Simulation summary

compound & space group & case & functional & DOS near E$_F$ (about ±0.2 eV) [states/eV per atom] & polarization-averaged intraband plasma energy [eV] & in-plane Drude plasma frequency [eV] & bare c-axis plasma frequency ω$_p$,c [eV] & (ρλ)_avg over directions [10⁻¹⁶ Ω m²] & in-plane ρλ product [10⁻¹⁶ Ω m²] \\
\hline
LaPt$_2$Al$_2$ & P4/mmm & on the lattice of LaPt2Zn2 & DFT-PBEsol & 0.608 & 5.871 & 6.640 & 3.901 & 9.416 & 7.589 \\